DFT results

| compound | space group | case | functional | remark | result |
|---|---|---|---|---|---|
| amorphous In-Ga-Zn-O (In:Ga:Zn = 1:2:1) | - | O atom (bonded to 1 In, 1 Ga and 1 Zn; 3.43 Å from the defect) at an O vacancy holding one H (charge -1; as H on metal; the missing O was bonded to 2 In and 1 Ga; nearest metals Zn at 1.6 Å, Ga at 1.7 Å, In at 2.3 Å, In at 2.5 Å and In at 3.7 Å) | LAK on r2SCAN geometries | such values missed their lab check; a learned potential made the glass; metals trap two of the electrons, and in HSE06 such forms are almost never as stable as charge +1 | C_Q (e²qQ/h) of ¹⁷O 4.51 MHz |
| tetragonal Ru2Al3 | I4/mmm | He_i center, a further low-energy site, He surrounded by 1 Al and 1 Ru, offset 1.14 Å from the closest undisplaced Al position | r2SCAN meta-GGA | not checked against measurements | ZPE-uncorrected site energy measured from the r2SCAN-preferred helium site (2-fold coordinated by ruthenium) 0.18 eV |
| hydroxyl-covered (0001) face of alpha-Al2O3 bearing 15.3 bridged OH groups per square nanometre | - | C atom (bonded to 3 H and C; one of 4 alike) of intact adsorbed Ti(OEt)4, coverage 0.73 × 10¹⁴ cm⁻² | r2SCAN+rVV10 | - | bond length d(C-H) 1.09 angstrom; interatomic distance between bonded C atoms 1.52 angstrom; height relative to the topmost heavy atom of the surface before adsorption 3.4 angstrom |
| HfAl2O5 (amorphous) | - | one Ar atom, most stable location in one simulation box, center-to-nearest-atom distance in undisturbed glass: 2.11 Å, shortest contact: Ar···O 2.59 Å | PBE0-D3(BJ) on r2SCAN+rVV10 geometries | not checked against measurements; a learned potential made the glass; bonds of the glass change | incorporation energy E_inc (free-gas reference, negative means bound) 1.80 eV |
| a single Fe adatom at an A step (with a square microfacet) of Ir(111) | - | - | transition-state theory on r2SCAN+rVV10 | this method missed its lab check on barriers | terrace diffusion hop rate per path at 25 °C 1.7e+08 s⁻¹; terrace diffusion hop rate per path at 100 °C 1.2e+09 s⁻¹; terrace diffusion hop rate per path at 250 °C 1.1e+10 s⁻¹; terrace diffusion hop rate per path at 400 °C 4e+10 s⁻¹ |
| monoclinic ZrO2 | - | O_i–Nb_Zr complex, charge 0, spin 1/2, about C1 symmetry, nucleus: O with 2 O at 2.03 to 2.31 Å and 3 Zr at 2.12 to 2.36 Å, part of the defect and with the most spin | HSE06 hybrid DFT | this charge is never the stable one | ¹⁷O principal hyperfine coupling constant (smallest in magnitude) 35.5 MHz; ¹⁷O A-tensor eigenvalue of intermediate magnitude 36.0 MHz; principal component of A(¹⁷O) with the largest absolute value -249 MHz; core spin-polarisation contribution to A_iso(¹⁷O) 83.2 MHz |
| silicon as an impurity at the Σ = 11 (113) symmetrical tilt boundary about [1-10] in b.c.c. tungsten | - | occupying W lattice sites, 1.0 solutes per nm² | r2SCAN + Landauer transport | this method missed its lab check on pure metals' clean boundaries; may not be converged | solute-induced increase in specific grain boundary resistance 0.010 fΩ m²; ASR (area-specific resistance) 1.35 fΩ m²; mean electron reflection probability 53.8 %; areal Landauer conductance 0.3973 ×10¹⁵ S/m² |
| cubic diamond (C) | - | Se_C center, μ_tot(q = +2) = 0 μB, μ_tot(q = +1) = 1 μB | HSE06 hybrid DFT | the carrier changes its orbital on the way; such barriers missed their lab check, and real ones can be far lower | Marcus activation energy for electron capture by the defect in charge state +2 1.37 eV; ΔEb for h⁺ capture (Marcus), initial charge state +1 2.29 eV |
| gas-phase ligand-exchange reaction Hf(N(CH3)2)4 + SiH(CH3)3 → HfH(N(CH3)2)3 + Si(CH3)3(N(CH3)2) | - | - | transition-state theory with Eckart tunneling on ωB97M-V//ωB97X-D3(BJ) | not checked against measurements | common logarithm of the limiting high-pressure reaction probability per collision at 100 °C -14.0; common logarithm of the limiting high-pressure reaction probability per collision at 200 °C -12.6; common logarithm of the limiting high-pressure reaction probability per collision at 300 °C -11.7; common logarithm of the limiting high-pressure reaction probability per collision at 400 °C -11.0 |
| 2H-MoSe2 (P63/mmc) with 12.5% of the Mo atoms replaced by V (2.0×10²¹ cm⁻³) | - | bulk layered host at its undoped r2SCAN+rVV10 lattice constants, regularly spaced neutral dopants, without spin-orbit effects | HSE06 on r2SCAN+rVV10 geometries | not checked against measurements; unreliable, as the coarse k-mesh may polarize the carriers falsely; its carriers are neither clearly free nor bound | CB edge exchange splitting (minority spin minus majority spin) 0.148 eV |
| vacant O site near the interface of orthorhombic-phase HfO2(100) on amorphous SiO2 | - | o-HfO2, 0.3 Å from interface 2, 2×Hf + 1×Si coordination | HSE06 hybrid DFT | one site in one model; a metastable level; the defect moves or rebonds away from this site; a nearby site is lower; a lower state of another sort isn't counted; not converged with the cell's size; this method missed its lab check | Fermi energy, from the orthorhombic HfO2 VBM, at which charge states +2 and +1 are equally stable 5.16 eV; EC − ε(+2/+1) for orthorhombic HfO2 0.88 eV; (+2/+1) charge transition level above the VBM of amorphous SiO2 5.58 eV; energy from the +2/+1 transition level up to the amorphous SiO2 CBM 1.89 eV |
| clean TiN(100) | - | C atom (in C6H14N; bonded to H, N and 2 C; one of 2 alike) of the adsorbed product of the step SiH3(NiPr2) → SiH3* + NiPr2*, coverage 0.86 × 10¹⁴ cm⁻² | r2SCAN on r2SCAN+rVV10 geometries | the product may have lower forms; the hole is probably overscreened in this small cell | atoms-in-molecules (AIM) charge on C with the core vacancy present and its charge counted -0.69 e; change in adsorbate Bader electron population from the ground state to the core-hole state (overestimates electron transfer) 0.49 |